DFT results

Crystal, Symmetry, System, Functional, Remark, Result
heavily doped Si (Fd-3m) with As substituting for 0.781% of the host atoms (3.9×10²⁰ cm⁻³), -, "periodic dopants in charge state q = 0, undoped lattice parameters from r2SCAN, w/o SOC", LAK on r²SCAN geometries, not checked against measurements, shift of the valence band edge on doping (aligned at the host's cores) -0.025 eV; spectral weight kept by the valence band edge 99 %; share of the valence band edge on As 0.6 %; shift of the conduction band edge on doping (aligned at the host's cores) -0.042 eV; spectral weight kept by the conduction band edge 95 %; share of the conduction band edge on As 3.0 %
0.25 ML O(hcp)/Ru(0001)-(2×2), -, "N atom (bonded to 2 C and Si) of intact adsorbed trimethyl(pyrrolidino)silane, surface concentration Γ = 0.99 nm⁻²", r²SCAN ΔSCF on r²SCAN+rVV10 geometries, "its lab check passed, but had no case like this", "core-level N 1s binding energy (from the Fermi level, calibrated to one measured line) 398.04 eV"
bare C54-TiSi2(001), -, "C atom (bonded to H, C and S, and to Si of the surface; one of 2 alike) of intact adsorbed thiophene, coverage 0.64 per nm²", RPBE ΔSCF on r²SCAN+rVV10 geometries, "not checked against measurements; the thin slab distorts; the surface is metastable, as it has a lower form", "core-level C 1s binding-energy shift (relative to C bonded to H, C and S in gaseous thiophene, after adding the adsorbate-free surface's work function) -2.29 eV"
Co(0001) with adsorbed CH2CH, -, -, rev-vdW-DF2, -, shortest bond from adsorbate C to surface Co 1.92 Å; shortest bond from adsorbate H to surface Co 1.80 Å; longest C-H bond length within the adsorbate 1.16 Å; C-C bond length within the adsorbate 1.42 Å
O interstitial in amorphous InGaZnO4, -, "site whose relaxed geometry at charge 0 is a peroxide anion, neighbors In at 2.16 and 2.40 Å for one O, Ga at 1.86 Å and In at 2.24 Å for its partner, EF at the bottom of the conduction band, ½O2 as reference", DD-PBE0, "a learned potential made the glass; not checked against measurements, and a related check on crystals missed; a single hole may be bound too weakly; one site in one model", formation energy (charge -1) -0.30 eV
"hydrogenated amorphous silicon carbide (a-SiC:H, 42 at.% H, Si40C44H60 cell)", -, "one N2 molecule, site of lowest insertion energy in one supercell, nearest atom of the unperturbed glass 2.08 Å from its center, tightest contact N–H 2.01 Å, thermal motion neglected", r²SCAN+rVV10, the glass is a bond-switching model, harmonic wavenumber of the guest with the glass held still (highest mode) 2460 cm-1; harmonic wavenumber of the guest with the glass held still (2nd highest mode) 270 cm-1; harmonic wavenumber of the guest with the glass held still (3rd highest mode) 230 cm-1; harmonic wavenumber of the guest with the glass held still (4th highest mode) 170 cm-1; harmonic wavenumber of the guest with the glass held still (5th highest mode) 120 cm-1; harmonic wavenumber of the guest with the glass held still (6th highest mode) 90 cm-1
gas-phase reaction In(tfac) → In + tfac, -, tfac: trifluoroacetylacetonato, PBE0-D3(BJ), not checked against measurements; spin-orbit coupling is treated only roughly, bond dissociation enthalpy at 298 K 380.4 kJ/mol; reaction entropy at 298 K and 1 bar 134 J/(mol K)
diamond cubic silicon, -, "substitutional Cu, spin state with total moment 1 μB for defect charge 0 and 0 μB for defect charge -1", DFT-r2SCAN, "the spin is unsure; the carrier changes its orbital on the way; other motions may carry the capture; such barriers missed their lab check, and real ones can be far lower", Marcus capture barrier (electron capture at charge 0) 0.56 eV; Marcus capture barrier (hole capture at charge -1) 0.21 eV
HfPtGa, #190, r2SCAN-optimized geometry, r²SCAN + spin-orbit coupling, -, ballistic conductance per area (across the (0001) plane) 0.233 ×10¹⁵ S/m²; ballistic conductance per area (across the (10-10) plane) 0.0930 ×10¹⁵ S/m²; ballistic conductance per area (across the (11-20) plane) 0.0955 ×10¹⁵ S/m²; ballistic conductance per area (across the (10-11) plane) 0.171 ×10¹⁵ S/m²
Hf(NMe2)4 adsorbed on β-Si3N4(0001) with 6.0 F and 6.0 NH per nm², -, "adsorbed as the whole molecule, 0.67 per square nanometre", HSE06-D3//r²SCAN+rVV10, not checked against measurements, adsorption energy (negative if bound) -0.74 eV
hexagonal lanthanum oxide, -, "Sc substitutional on La, most stable configuration of each charge state", DFT-r2SCAN, not checked against measurements, lowest principal value of the elastic dipole (positive if it expands the crystal) (charge 0) -7.6 eV; middle principal value of the elastic dipole (positive if it expands the crystal) (charge 0) -7.6 eV; highest principal value of the elastic dipole (positive if it expands the crystal) (charge 0) -2.1 eV
"e + Ru(C2H4)(CO)3 → CO + Ru(C2H4)(CO)2+ + 2e (dissociative ionization, gas phase)", -, -, B2GP-PLYP-D3(BJ)//ωB97X-D3(BJ), not checked against measurements, thermochemical threshold energy at 0 K 9.23 eV